DFT results

GGA-PBEsol predicts that ZrPd2Au in I4/mmm, no. 139 has a single-crystal elastic constant C13 of 147.8 GPa, a single-crystal elastic constant C33 of 272.9 GPa, a single-crystal elastic constant C44 of 94.20 GPa, a ν_VRH of 0.321, a polycrystalline longitudinal sound velocity of 4.780 km/s and a polycrystalline transverse sound velocity of 2.453 km/s. SevenNet-l3i5 (machine-learned potential) gives a boron substitutional on silicon (B_Si) (site 2 of 2) in HfSiC2 in P63mc, no. 186 (1 in 12) a substitutional energy of 2.6 eV. r²SCAN predicts that ZrNi6Al in P4/mmm, no. 123 has a density of states within about 0.4 eV of the Fermi energy of 0.696 states/eV per atom. Stillinger-Weber (force field) gives Hg3STe2 in Cmc21, no. 36 (remark: without LO-TO splitting) a highest phonon wavenumber at q = 0 (without LO–TO splitting) of 335 cm^-1.